1. InGaZnO<sub>4</sub> [P2/m], missing zinc atom adjacent to the hydrogen interstitial (V<sub>Zn</sub>–H<sub>i</sub>), Ga and Zn ordered in rows, charge 0, spin 1/2, about C1 symmetry, nucleus: In with 6 O at 2.14 to 2.24 Å, 3.08 Å from the atom with the most spin: r2SCAN on HSE06 geometries (remark: this charge is never the stable one) quadrupole coupling eQVzz/h of ¹¹⁵In 176 MHz, net spin on the atom (in its Voronoi cell) -0.003 electrons